First-principles data

With r2SCAN meta-GGA, we obtain for ordered PdIn₀.₅Ga₀.₅ [P6₃/mmc] a degree of current spin polarization (negative when minority-spin dominated) of 0.00 %, a lowest Drude plasma frequency in any crystal direction of 4.24 eV, a largest principal value of the plasma frequency tensor of 6.73 eV, a ρ_0λ of 13.4 10⁻¹⁶ Ω m², a ρ_0λ along the optimal transport axis of 10.8 10⁻¹⁶ Ω m² and a ρ_0λ along the worst transport axis of 25.6 10⁻¹⁶ Ω m².